DFT results

- Fe4IrTa in F-43m: DFT (r2SCAN) lightness in the CIE L*a*b* color space 82, a* value -1, CIE 1976 b* coordinate 2, C*ab 2
- Ga3NiY in Pnma: DFT (r2SCAN) lightness in the CIE L*a*b* color space 77, a* value 1, CIE 1976 b* coordinate -2, C*ab 2